Computed values

Compound & Symmetry & System & Method & Remark & Result \\
\hline
InGaZnO4 & P2/m & N on O's site next to a vacancy of In, with its cations ordered, in its lowest form at each charge & DFT (r2SCAN) & the supercell may bias an open shell's anisotropy; not checked against measurements & lowest principal value of the elastic dipole (positive if it expands the crystal) (charge 0) -1.7 eV; middle principal value of the elastic dipole (positive if it expands the crystal) (charge 0) 4.4 eV; highest principal value of the elastic dipole (positive if it expands the crystal) (charge 0) 12.6 eV \\
bare (100) face of TiN & - & reaction PhSH → SH* + C6H5* (PhSH = benzenethiol), 1.16 nm² supercell & r2SCAN+rVV10 & this method missed its lab check on barriers & activation barrier (from the adsorbed state) 0.69 eV; transition-state energy (relative to the separated reactants) -0.51 eV \\
non-crystalline Al$_{2}$O$_{3}$ carrying 7.2 fluorine atoms per nm² of surface & - & C atom (bonded to H and 2 O) of intact adsorbed HCOOH, adsorbate coverage of 0.90 per nm² & PBEsol ΔSCF on r2SCAN+rVV10 geometries & its lab check passed, but had no case like this; one small patch, and a learned potential made the glass; the surface is metastable, as it has a lower form; less sure, as electrons probably drifted into a level that the hole pulls down & core-level C 1s binding energy (from the vacuum level of the adsorbate-free surface, calibrated to one measured line) 296.39 eV \\
amorphous SiO$_{2}$ with 4.1 OH/nm² & - & reaction Ru(PhEt)(Et-chd) → Ru(PhEt)* + Et-chd (Ru(PhEt)(Et-chd) = (1-ethyl-1,4-cyclohexadiene)(ethylbenzene)ruthenium) at a full inhibitor layer of butylphosphonic acid (bound by BuPO3H2 + OH* → PC4H10O3* + H2O; 3.4 per nm²), 1.45 nm² supercell & rev-vdW-DF2//r2SCAN+rVV10 & not checked against measurements; a spectator ligand has slipped on or left its metal; one patch of a glass that a learned potential made; the slab has a lower form & reaction energy (from the separated reactants to the separated products) 3.69 eV \\
NiSi$_{2}$ & Fm$\bar{3}$m, #225 & free-standing wire, 1.66 nm across and running along [100],, Ni$_{30}$Si$_{60}$ per period, 90 atoms in total & RPBE on rescaled r2SCAN geometries & not checked against measurements & excess energy over the bulk crystal (0 K) 0.222 eV/atom; excess energy per nominal surface area (0 K) 1.10 J/m² \\
adsorbate-free Si(100) with buckled Si-Si dimers in a p(2×2) arrangement & - & F atom (in C4F6, which has no bond to the surface; bonded to C; F-C 1.30 Å; one of 2 alike) of reacted octafluorocyclobutane (split into C4F6 (with no bond to the surface) and 2 × F (on Si)), adsorbate coverage of 0.85 per nm² & r2SCAN ΔSCF on r2SCAN+rVV10 geometries & not checked against measurements; other products may be lower; less sure, as electrons probably drifted into a level that the hole pulls down & core-level F 1s binding-energy shift (relative to F bonded to C in gaseous C4F8) -0.78 eV; final-state (screening) part of the F 1s shift (relative to F bonded to C in gaseous C4F8) -1.27 eV \\
gas-phase dissociative electron attachment e⁻ + GeH3(OtBu) → GeH2(OtBu)⁻ + H & - & - & B2GP-PLYP-D3(BJ)//ωB97X-D3(BJ) & not checked against measurements & thermochemical threshold energy at 0 K 1.73 eV \\
second intermediate in the aqueous oxidation of the Ge-Si bond of Ge(OH)2F-SiH3 (a cluster model of SiGe) by H2O2 & - & 3 further explicit waters, etchant at 1 mol/L, multistep oxidation; at this point: with the bond broken and nothing in its place & B3LYP-D4/C-PCM & - & Ge-Si distance (bond to the leaving group) 4.971 Å \\
zinc-blende SiGe & F-43m & Na migration by the interstitial mechanism, an ordered alloy, path: the lowest for long-range travel, charge +1 & hybrid DFT (HSE06) & not checked against measurements & lowest principal value of the saddle's elastic dipole less the ground state's orientation average (positive if it expands the crystal) -4.5 eV; middle principal value of the saddle's elastic dipole less the ground state's orientation average (positive if it expands the crystal) 5.4 eV; highest principal value of the saddle's elastic dipole less the ground state's orientation average (positive if it expands the crystal) 5.4 eV \\
surface reaction BH$_{2}$N(C(CH$_{3}$)(NCH$_{3}$))(CH$_{3}$)(ads) → Me-amd(ads) + BH$_{2}$(ads) on Ru(10$\bar{1}$1) & - & Me-amd: N,N'-dimethylacetamidinate & r2SCAN+rVV10//rev-vdW-DF2 & the same calculation in rev-vdW-DF2 missed its lab check & activation barrier from the adsorbed reactant 1.16 eV; energy of the transition state relative to the gas-phase reactant -3.16 eV \\
near-surface C diffusion into the Si-terminated Mo$_{3}$Si(110) slab & - & θ_C = 1.5 atoms/nm², lowest surface minimum → lowest subsurface minimum ≤ 2.15 Å deep & RPBE + harmonic transition-state theory on rescaled rev-vdW-DF2 geometries and vibrations & not checked against measurements & log10 of the rate constant in s⁻¹ (200 °C) 5.4; log10 of the rate constant in s⁻¹ (300 °C) 6.7; log10 of the rate constant in s⁻¹ (400 °C) 7.6 \\
4H-SiC & P63mc & Mn on Si's site, 4H polytype, charge -1, spin 2, on the quasi-cubic site of Si, about Cs symmetry, nucleus: Mn with 4 C at 2.01 to 2.04 Å, part of the defect and with the most spin & DD-PBE0 on HSE06 geometries & transition-metal guests' couplings missed their lab check; the orbital term is left out, and may be large & isotropic ⁵⁵Mn hyperfine coupling a -70.6 MHz; axial ⁵⁵Mn hyperfine coupling b (A∥ = a + 2b) -19.1 MHz \\
gaseous W(tBu)F5 & - & - & PBE0-D3(BJ) & - & dipole moment 3.16 D; HOMO energy -8.34 eV; theoretical HOMO-LUMO gap 4.65 eV; zero-point energy 351.8 kJ/mol; standard entropy at 298 K 466 J/(mol K); harmonic wavenumber of the strongest infrared band 682 cm-1 \\
amorphous multicomponent oxide with In, Ga and Zn cations in a mole ratio of 1:1:2 & - & Ga atom (bonded to 4 O; 2.70 Å from the defect) at an O vacancy holding two H (charge 0; as two H on metals; the missing O was bonded to 1 In, 1 Ga and 2 Zn; nearest metals In at 1.9 Å, Zn at 2.4 Å, Zn at 2.4 Å, Ga at 2.7 Å and Zn at 3.4 Å) & LAK on r2SCAN geometries & such values missed their lab check; a learned potential made the glass; includes a lasting rearrangement of the glass & quadrupole coupling C_Q of ⁷¹Ga 22.2 MHz \\
solid Fe(C6H5O)(C5H5) (C6H5O has SMILES [O-]C=C1C=CC=C1) & - & molecular crystal, space group P212121, 4 formula units per primitive cell & rev-vdW-DF2 & - & density 1.674 g/cm³; shortest lattice constant 7.637 Å; middle lattice constant 10.176 Å; longest lattice constant 10.927 Å; lowest optical phonon wavenumber at Γ 32 cm-1 \\
Sb single atom + V_S(top) in free-standing 1H-WS$_{2}$ monolayer & - & - & RPBE on r2SCAN+rVV10 geometries & not checked against measurements & barrier to pass through the sheet from where it lands (from above) 7.88 eV; barrier to pass through the sheet from where it lands (from below) 5.72 eV \\
amorphous form of In$_{2}$O$_{3}$ & - & O atom (neighbours In at 2.12 Å (which has 4 O), In at 2.14 Å (5 O), In at 2.17 Å (6 O)), undefected host, quenched structure no. 3 & LAK ΔSCF on r2SCAN geometries & not checked against measurements; a learned potential made the glass & core-level O 1s binding-energy shift (relative to its element's mean in the defect-free film) -0.26 eV \\
wurtzite GaN & P6$_{3}$mc, #186 & B$_\text{Ga}$–As$_\text{N}$ center, charge 0, atom: B with 3 N at 1.63 to 1.65 Å and 1 As at 2.02 Å, part of the defect & r2SCAN ΔSCF & such values missed their lab check, which had only other elements & core-level B 1s binding-energy shift (relative to B on Ga's site at charge 0) -0.79 eV; initial-state part of the B 1s shift (relative to B on Ga's site at charge 0) -0.49 eV; final-state (screening) part of the B 1s shift (relative to B on Ga's site at charge 0) -0.30 eV \\
Cu2O(100) with 5.6 bridging OH per nm² (a model of copper's native oxide), carrying the product of RuCp2 → C10H9Ru* + H* (by C-H scission, and then H2O leaves to the gas, taking the surface's OH with it) & - & reaction Ru(C5H5)(C5H4)* + H2 → RuH(C5H4)* + CpH, 1.43 nm² cell, gas at 10 Pa & transition-state theory on rev-vdW-DF2//r2SCAN+rVV10 & not checked against measurements; the precursor's own reaction is doubtful & log10 of the net rate per site in s⁻¹, ignoring competing reactions (150 °C) -20.8; log10 of the net rate per site in s⁻¹, ignoring competing reactions (250 °C) -15.3; log10 of the net rate per site in s⁻¹, ignoring competing reactions (350 °C) -11.7; log10 of the net rate per site in s⁻¹, ignoring competing reactions (450 °C) -9.1 \\
freestanding (001)-oriented tetragonal HfO$_{2}$ (P42/nmc) thin film with a thickness of 2 cation layers & - & indexing cell: 3.6 × 3.6 × 5.2 Å, adsorbates: none, symmetry: constrained & r2SCAN+rVV10 & not checked against measurements; keeps its phase only while its symmetry is held & mean bond length of O bound to 2 cations (at the surface) 2.00 Å; mean Bader charge of O bound to 2 cations (at the surface) -1.29 e \\
gas-phase silylation Rh(CH2CHCHCH2)Cp + SiH4 → Rh(CH2CHCHCH2)(SiH3) + CpH & - & - & ωB97X-D3(BJ) & - & Rh-C distance (reacting bond in the first reactant) 2.20 Å; Rh-C Mayer bond order (reacting bond in the first reactant) 1.89; Hirshfeld charge on the Rh in the first reactant 0.34 e; H-Si distance (reacting bond in the second reactant) 1.48 Å; H-Si Mayer bond order (reacting bond in the second reactant) 0.96 \\
bare copper(111) & - & reaction Ru(EtCp)2 → Ru(EtCp)* + EtCp* (Ru(EtCp)2 = bis(ethylcyclopentadienyl)ruthenium) at a full inhibitor layer of aniline (bound by aniline → C6H6N* + ½ H2; 5.4 per nm²), less one molecule per cell,, A = 1.48 nm², P = 10 Pa & transition-state theory on r2SCAN+rVV10 & not checked against measurements; a surface atom is drawn up, over an unknown barrier; from a constrained structure, not a true saddle; the final products' energy is unknown; the top may be a constrained point on the way into the layer; with estimated vibrations & log10 of the net rate per site in s⁻¹, ignoring competing reactions (150 °C) -55.6; log10 of the net rate per site in s⁻¹, ignoring competing reactions (250 °C) -45.1; log10 of the net rate per site in s⁻¹, ignoring competing reactions (350 °C) -37.9 \\
reaction Ir(acac)* + O* → Ir* + CH3C(O)2CHC(CH3)O* on Ir(111) & - & acac: acetylacetonate & rev-vdW-DF2 & the saddle is only one stage's, and another may be higher; DFT didn't follow the whole path & Ir-O distance in the transition state (breaking bond) 2.12 Å; C-O distance in the transition state (forming bond) 2.46 Å; magnitude of the transition state's imaginary frequency (rigid slab) 126 cm-1; net Bader charge on the adsorbate in the transition state -0.53 e; zero-point correction to the forward barrier -0.01 eV \\
COOH/Rh(111) & - & - & r2SCAN+rVV10//rev-vdW-DF2 & the same calculation in rev-vdW-DF2 missed its lab check; the slab's lower magnetic state isn't used & formation energy (against H2O(g), CH4(g) and H2(g)) 1.21 eV \\